The initial uptake of HfCl4 after the inhibitor pyridine (100 Pa; a layer with a one-molecule gap in each cell wherever it stays) on bare C54-TiSi2(001) substrate against an amorphous SiO2 substrate with 4.1 × 10¹⁴ OH/cm² (precursor pressure of 10 Pa) was studied in transition-state theory on r²SCAN+rVV10 (no better than guessing on published processes) (remark: this method missed its lab check on sticking probabilities; first steps on ideal surfaces, not a film's selectivity; one patch of a glass that a learned potential made; the limits are for a further step that takes 1 s or no time; the slab has a lower form; this approach missed its lab check on selectivity; uptake on TiSi2(001) is rough), where its lower limit of log10 of the uptake rate on TiSi2(001) over that on SiO2 (150 °C) equals -13.9, its lower limit of log10 of the uptake rate on TiSi2(001) over that on SiO2 (250 °C) equals -14.6, its lower limit of log10 of the uptake rate on TiSi2(001) over that on SiO2 (350 °C) equals -15.1, its upper limit of log10 of the uptake rate on TiSi2(001) over that on SiO2 (150 °C) equals -1.5, its upper limit of log10 of the uptake rate on TiSi2(001) over that on SiO2 (250 °C) equals -2.1 and its upper limit of log10 of the uptake rate on TiSi2(001) over that on SiO2 (350 °C) equals -2.5.